{"formula": "BeSe", "sg": "P63/mmc", "xc": "SCAN", "volume [Å³ per atom]": 14.8}
{"formula": "rhombohedral AlCr₂NbSe₆", "sg": "R3, no. 146", "case": "ε_biax = +1.5% in the (0001) plane, all other strains zero", "xc": "DFT (PBEsol)", "magnetic moment [μB per atom]": 0.40}
{"formula": "trigonal MgO₆Zn₅", "sg": "P3m1, no. 156", "case": "-2% (0001) biaxial strain", "xc": "DFT (PBEsol)", "lattice constant a [Å]": 3.182, "lattice constant c [Å]": 15.91, "density [g/cm³]": 5.325, "mean distance to the nearest neighbour [Å]": 1.960, "shortest distance from Mg to its first shell of neighbours [Å]": 1.944, "longest distance from Mg to its first shell of neighbours [Å]": 1.970}
{"formula": "hexagonal ClK₄N", "sg": "P-6m2, no. 187", "xc": "rev-vdW-DF2", "remark": "doubtful", "density of states within about 0.2 eV of the Fermi level [states/eV per atom]": 0.178}
{"formula": "TiMoS4", "sg": "P2/m", "xc": "PBE+D3(BJ)", "formation energy [eV per atom]": -1.04}
{"formula": "tetragonal Hf₄N₅Nb", "sg": "I4/mmm, no. 139", "case": "ε_biax = +2.4% in the (100) plane, all other strains zero", "xc": "DFT (PBE)", "remark": "doubtful", "density of states within about 0.2 eV of the Fermi level [states/eV per atom]": 0.355}
{"formula": "rhombohedral MoN₂Zr", "sg": "R-3m, no. 166", "xc": "r2SCAN meta-GGA", "density of states within about 0.2 eV of the Fermi level [states/eV per atom]": 0.515, "mean Fermi velocity [10⁵ m/s]": 4.822}
{"formula": "HfSi3O8", "sg": "R3m", "xc": "DFT (PBEsol)", "formation energy [eV per atom]": -2.82}